DFT results

* Sc2In (10-10) surface in P6_3/mmc, No. 194, 4.3 Å slab: DFT (LDA) DOS near E_F (about ±0.2 eV) 1.498 states/eV per atom
* NbW3S4Se4 in Cm, No. 8, two-dimensional crystal, 2 ML: r²SCAN+D3(BJ) DOS near E_F (about ±0.2 eV) 0.333 states/eV per atom
* β1-trinickel silicide (111) surface, 10.0 Å slab: DFT-PBE DOS near E_F (about ±0.2 eV) 0.953 states/eV per atom
* face-centered cubic palladium (111) surface, 20.1 Å slab: optB86b-vdW DOS near E_F (about ±0.2 eV) 2.161 states/eV per atom
* LaRhGe3 in I4mm, (100) surface, 8.8 Å film: DFT-PBEsol DOS near E_F (about ±0.2 eV) 0.484 states/eV per atom
* Ni2Al5 in C2/m, (100) surface, 8.9 Å film: DFT-PBEsol DOS near E_F (about ±0.2 eV) 0.352 states/eV per atom
* Mo6C5 in C2/m, (110) surface, 13.2 Å film: DFT-PBEsol DOS near E_F (about ±0.2 eV) 0.448 states/eV per atom
* Ti2IrCo2Al (010) surface in Amm2, No. 38, 7.5 Å slab: DFT-PBE DOS near E_F (about ±0.2 eV) 0.811 states/eV per atom
* Fe4Ni3 in C2/m, No. 12: DFT-PBE DOS near E_F (about ±0.2 eV) 1.016 states/eV per atom, spin polarisation near the Fermi level -55.06 %, largest on-site spin moment 2.602 μ_B
* MnFeNi (11-20) surface in P3m1, No. 156, 3.6 Å slab: DFT-PBE (remark: doubtful) DOS near E_F (about ±0.2 eV) 1.767 states/eV per atom
* 1T-titanium diselenide in P-3m1, No. 164, two-dimensional crystal, 5 ML: SCAN DOS near E_F (about ±0.2 eV) 0.235 states/eV per atom
* NbSTe in R3m, No. 160, two-dimensional crystal, 1L: rSCAN DOS near E_F (about ±0.2 eV) 1.095 states/eV per atom
* Mn2Fe3 (001) surface in Immm, No. 71, 18.8 Å slab: DFT-PBE (remark: doubtful) DOS near E_F (about ±0.2 eV) 1.320 states/eV per atom, spin polarisation near the Fermi level -17.16 %, largest on-site spin moment 2.312 μ_B
* vanadium nitride (110) surface in F-43m, No. 216, 10.8 Å slab: DFT (LDA) DOS near E_F (about ±0.2 eV) 0.812 states/eV per atom
* ScVNO in R3m, No. 160: DFT-PBEsol (remark: doubtful) DOS near E_F (about ±0.2 eV) 0.584 states/eV per atom, avg. Fermi velocity v_F 3.324 10⁵ m/s
* mercury telluride (100) surface in I-4m2, No. 119, 14.7 Å slab: DFT-PBE DOS near E_F (about ±0.2 eV) 0.358 states/eV per atom
* CuAu-I-type PtMn (110) surface, 10.1 Å slab: DFT-PBEsol (remark: not the ground state) DOS near E_F (about ±0.2 eV) 0.696 states/eV per atom, spin polarisation near the Fermi level -20.40 %, largest on-site spin moment 3.917 μ_B
* NiTi in P21/m, (010) surface, 9.9 Å film: r²SCAN+rVV10 DOS near E_F (about ±0.2 eV) 0.892 states/eV per atom
* TiCuAl2 in Pmn21, (100) surface, 6.2 Å film: DFT-PBEsol DOS near E_F (about ±0.2 eV) 0.673 states/eV per atom
* Au in Fm-3m, (111) surface, 11.8 Å film: DFT (LDA) DOS near E_F (about ±0.2 eV) 0.312 states/eV per atom
* MoCoSi in F-43m, (110) surface, 5.9 Å film: DFT (r2SCAN) DOS near E_F (about ±0.2 eV) 0.532 states/eV per atom, largest on-site spin moment 0.001 μ_B
* HfTiN (010) surface in Cmmm, No. 65, 3.7 Å slab: DFT-PBEsol DOS near E_F (about ±0.2 eV) 1.000 states/eV per atom
* SnMoS4 in Cm, No. 8, two-dimensional crystal, 2 ML: DFT (LDA) DOS near E_F (about ±0.2 eV) 0.329 states/eV per atom
* TaGe2Sb in R3m: DFT-PBE DOS near E_F (about ±0.2 eV) 0.543 states/eV per atom, avg. Fermi velocity v_F 3.903 10⁵ m/s
* tetrapalladium sulfide in P-42_1c, No. 114: DFT-PBE DOS near E_F (about ±0.2 eV) 0.552 states/eV per atom
* Ti3NbCN3 (010) surface in Cm, No. 8, 7.5 Å slab: DFT-PBEsol DOS near E_F (about ±0.2 eV) 0.476 states/eV per atom
* Hg3Li (0001) surface in P6_3/mmc, No. 194, 4.8 Å slab: DFT-PBE (remark: doubtful) DOS near E_F (about ±0.2 eV) 0.604 states/eV per atom
* PtCuAl in Ima2, (010) surface, 13.1 Å film: DFT-PBE DOS near E_F (about ±0.2 eV) 0.328 states/eV per atom
* TiCrC2 in R-3m, No. 166: DFT-PBEsol DOS near E_F (about ±0.2 eV) 0.480 states/eV per atom, avg. Fermi velocity v_F 2.865 10⁵ m/s
* tellurium, slab model of the (0001) surface, about 14 Å thick, with selenium in place of the outermost tellurium: DFT-PBEsol (remark: doubtful: this method may have relaxed the cell to another structure than the given one) DOS near E_F (about ±0.2 eV) 0.451 states/eV per atom
* FeB-type YPt in Pnma: DFT-PBEsol DOS near E_F (about ±0.2 eV) 0.578 states/eV per atom
* zinc tin nitride (11-20) surface in P-6m2, No. 187, 5.4 Å slab: DFT-PBEsol DOS near E_F (about ±0.2 eV) 0.313 states/eV per atom